- cubic Ca2OsH6(111) surface [Fm-3m, #225], 12.4 Å film: PBE (remark: doubtful: it includes the strain energy of another functional's geometry) surface formation energy 0.50 J m-2
- orthorhombic TaW(010) surface [Cmmm, #65], 13.9 Å film: PBE nearest-neighbor distance averaged over all atoms 2.762 Å, slab thickness between the outermost nuclei 11.56 Å, minimum nearest-neighbour distance 2.702 Å
- orthorhombic arsenic, 2D sheet, 2 layers: PBE+D3(BJ) nearest-neighbor distance averaged over all atoms 2.480 Å, vertical distance between the top and bottom atoms 7.825 Å, mean interlayer distance 5.398 Å
- tetragonal TiRhCu2Al8 [P422, #89], neutral oxygen in an interstitial position (O_i), 24-atom cell, from the pure elements: MACE-MPA-0 (machine-learned potential) E_f -4.19 eV
- monoclinic In2GaAlAs4(010) surface [Cm, #8], 10.4 Å film: HSE06@PBE computed energy gap 1.40 eV
- chalcopyrite AgGaS2 [I-42d], neutral Ga vacancy, 32-atom cell, from the pure elements: PBE E_f 4.26 eV
- rhombohedral SrPtZnGa [R3m, #160]: PET-OMat-S (machine-learned potential) cell volume per atom 23.2 Å^3/atom
- tetragonal CuZnAl4 [I422, #97]: PBEsol DOS near E_F (about ±0.2 eV) 0.276 states/eV per atom
- monoclinic Ga3AlAs2P2(010) surface [Cm, #8], 3.9 Å film: r2SCAN+D3(BJ)-ATM valence band maximum below the vacuum level 5.73 eV
- MoTe2 [P21/m], sheet, 1 layer: PBE+D3(BJ) nearest-neighbor distance averaged over all atoms 2.731 Å, vertical distance between the top and bottom atoms 4.141 Å, lattice parameter along the a axis 3.371 Å, b lattice parameter 6.353 Å
- trigonal HfZrS2Se2 [P3m1, #156], nitrogen dopant on a sulfur site (N_S) (next to 3 Zr), 1 in 8: HSE06 computed largest gap near E_F 0.872 eV, computed energy separation between the highest filled and lowest empty states 0.000 eV
- monoclinic Hf2TaNbC4 [P2/m, #10]: PBEsol DOS near E_F (about ±0.4 eV) 0.283 states/eV per atom
- orthorhombic Fe3Co(010) surface [Cmmm, #65], 7.9 Å film: PBEsol vacuum work function 4.97 eV
- orthorhombic Ta3CN2(010) surface [Amm2, #38], 13.7 Å film: PBEsol vacuum work function 4.45 eV
- Ca2ScVO6 [I4/m]: PBE largest normal-mode wavenumber at the simulation cell's Brillouin-zone center 783.1 cm^-1
- tetragonal TaRe2 [I4/mmm, #139], niobium dopant on a rhenium site (Nb_Re), 1 in 18: MACE-MPA-0 (machine-learned potential) substitution energy -0.87 eV
- SnGe5 [P3m1], Mn substituting for Sn, 1 in 4: PBE substitution energy 1.20 eV
- Pd2Al3 [C2/m], neutral Al-on-Pd antisite, under -1.5% of biaxial strain in the (11-20) plane, 30-atom cell: PBEsol DOS near E_F (about ±0.4 eV) 0.213 states/eV per atom
- rhombohedral Ge2C3 [R3m, #160]: rev-vdW-DF2 cell volume per atom 11.4 Å^3/atom
- ZrN [P63/mmc], (10-10) surface, 5.5 Å film: PBEsol nearest-neighbor distance averaged over all atoms 2.189 Å, slab thickness between the outermost nuclei 4.048 Å, minimum nearest-neighbour distance 2.170 Å
- monoclinic InAl5N6 [C2/m, #12]: PBEsol m_h* (harmonic average over directions) 0.996 m_0
- YGaAl2N4 [C2/m], (010) surface, 6.1 Å film: PBEsol electron affinity 2.82 eV
- Al2PAs [R3m]: PET-OMat-S (machine-learned potential) heat of formation -0.55 eV per atom
- orthorhombic TiNbO4(010) surface [Cmmm, #65], 13.5 Å film: PBEsol surface formation energy 0.58 J m-2
- trigonal BaTlSiH(11-20) surface [P3m1, #156], 6.8 Å film: LDA (remark: doubtful: it includes the strain energy of another functional's geometry) surface formation energy 0.83 J m-2
- marcasite-type iron diselenide(100) surface, 16.5 Å film: r2SCAN nearest-neighbor distance averaged over all atoms 2.330 Å, slab thickness between the outermost nuclei 16.32 Å, minimum nearest-neighbour distance 2.244 Å
- monoclinic NaLiO4(110) surface [P2/m, #10], 7.6 Å film: PBEsol surface formation energy 0.22 J m-2
- monoclinic BiSbN2F2 [C2/c, #15]: PBE+D3(BJ) cell volume per atom 14.9 Å^3/atom
- Nb2W2S3Se5 [P3m1], neutral Nb vacancy (next to 6 Se), 36-atom cell, from the pure elements: PET-MAD-S 1.6 (machine-learned potential) (remark: doubtful: it includes the strain energy of another functional's geometry) E_f 4.55 eV
- orthorhombic tungsten phosphide(001) surface, 12.5 Å film: r2SCAN surface formation energy 2.32 J m-2
- EuGeN2 [P3m1]: PBEsol average Fermi velocity 0.947 10⁵ m/s, maximum site-projected spin moment 6.380 μ_B
- trigonal ZrPtS2Se2 [P3m1, #156], vanadium dopant on a zirconium site, 1 in 4: rev-vdW-DF2 lattice parameter along the a axis 3.642 Å, c lattice constant 11.00 Å, average distance from the dopant site to its 6 nearest neighbors 2.504 Å, relative variation of the volume per atom -3.218 %